DFT results

trigonal Pt₃ReB in P3̄m1
functional: PBEsol
energy of formation: -0.16 eV per atom

9-µm-thick wurtzite BN drift layer doped at 2×10¹⁵ cm⁻³
functional: PBE bands corrected to HSE06 with PBE electron-phonon scattering, in energy-diffusion and device equations
breakdown voltage: 4060 V
peak field at breakdown: 4.75 MV/cm